First-principles data

crystal, symmetry, functional, remark, net magnetic moment μ [μB/atom]
cubic KSmB12, "Fm-3m, no. 225", r²SCAN, 4f moments left out, 0.00
orthorhombic RbF3, "P212121, no. 19", r²SCAN, -, 0.00
rhombohedral InTeS2, "R-3m, no. 166", r2SCAN+rVV10, -, 0.00
defect chalcopyrite manganese gallium sulfide, -, r2SCAN+rVV10, -, 0.00
Y2AgS, R-3m, r²SCAN, -, 0.00
tetragonal La5AsTe4, "I4/mmm, no. 139", r²SCAN, -, 0.00
orthorhombic manganese metatitanate (MnTiO3), "Pnma, no. 62", r2SCAN+U, -, 0.00
FeSi3, P21/m, r²SCAN, -, 0.00
trigonal Ca2In2Se5, "P-3m1, no. 164", r2SCAN+rVV10, -, 0.00
orthorhombic Mg7Sn4, "Immm, no. 71", r2SCAN+rVV10, -, 0.00
orthorhombic Sc3CoGa5, "Amm2, no. 38", r²SCAN, -, 0.00
Sc4C2As, Cmcm, r²SCAN, the magnetic order is undecided, 0.00
rhombohedral La2NiOsO6, "R-3, no. 148", r²SCAN, -, 0.00
trigonal RbSc(SO4)2, "P-3m1, no. 164", r2SCAN+rVV10, -, 0.00
TlCdF3, Pm-3m, r²SCAN, -, 0.00
filled skutterudite SrFe4Sb12, -, r²SCAN, -, 0.00
trigonal LaCu3S3, "P-31m, no. 162", HSE06, -, 0.00
orthorhombic InWO4, "Cmmm, no. 65", r²SCAN, the magnetic order is undecided, 0.17
Li4Mn3O8, C2/m, r2SCAN+U, the magnetic order is undecided, 0.60
rhombohedral VW7, "R-3m, no. 166", r²SCAN, -, 0.00
TaCo5, Cmmm, r2SCAN+rVV10, -, 1.07
Hf2ZrAlN, Cmcm, r²SCAN, -, 0.00
tetragonal Ho5PS4, "I4/m, no. 87", r²SCAN, 4f moments left out, 0.00
hexagonal LaNi3Ge2, "P63/mmc, no. 194", r²SCAN, -, 0.00
BaMgBi2, I4/mmm, r2SCAN+rVV10, -, 0.00
tetragonal SrMg3SiN4, "I41/a, no. 88", HSE06, -, 0.00
BiAlTeO6, P312, r2SCAN+rVV10, -, 0.00
HfZr5C5, Cm, r²SCAN, -, 0.00
monoclinic PbMn4O8, "C2/m, no. 12", r2SCAN+U, -, 1.04
tetragonal HfV2Ga4, "I4/mmm, no. 139", r²SCAN, -, 0.00
triclinic Bi3W2AsO12, "P1, no. 1", r²SCAN, -, 0.00
hexagonal Na5Au10Ga16, "P63/m, no. 176", r²SCAN, -, 0.00